Simulation summary

tetragonal H [No. 139], under uniaxial strain of +1.2% in the [001] direction; PET-MAD-S 1.6+D3(BJ) (machine-learned potential); average volume per atom 14.2 Å^3/atom
tetragonal CaLa₂S₄ [No. 122], +2% equibiaxial strain in (001); r2SCAN meta-GGA; computed direct band gap 2.672 eV [expt.: unstrained CaLa2S4 (Th3P4 type, I-43d): band gap = 2.7 eV (powder)]
orthorhombic NaBBr₄ [No. 63]; PBE0; computed direct band gap 6.418 eV
TiWO4 [I-4m2]; r2SCAN+rVV10; electronic DOS in a window of about ±0.2 eV centered on the Fermi energy 0.305 states/eV per atom
orthorhombic ZnSnN₂ [No. 33]; DFT-LDA; computed bandgap 0.26 eV
tetragonal Zr₂Ni₂In [No. 127]; DFT (PBE); unit-cell parameter a 7.222 Å; unit-cell parameter c 3.343 Å; D_calc 7.899 g/cm3; average nearest-neighbor distance 2.670 Å
orthorhombic ordered Sn₀.₅Si₀.₅O₂ [No. 30]; DFT (PBEsol); computed direct band gap 2.159 eV
orthorhombic InGaNAs [No. 24]; PBE+D3(BJ); computed bandgap 0.00 eV